Simulation summary

formula, system, method, shortest intracluster Ta–Ta distance [Å], shortest adsorbate–N(surface) distance [Å], "net atomic charge summed over the cluster, Bader method [e]", cluster net spin magnetic moment from Hirshfeld analysis [Bohr magnetons], adhesion energy relative to the free cluster frozen in its supported geometry (positive = bound) [eV]
6-atom Ta cluster on the bare ZrN(100) surface, lowest-energy flat-lying configuration, r2SCAN+rVV10, 2.61, 2.04, 0.32, 3.0, 21.45